Formula, Method, ΔE_seg per defect [eV], EGB [J m-2], Excess volume per unit area [Å]
Ru Σ7(0001) twist grain boundary with O at interstitial site 1 and S substituted at the loose site, PET-MAD (a learned potential), -1.31, 0.15, 0.478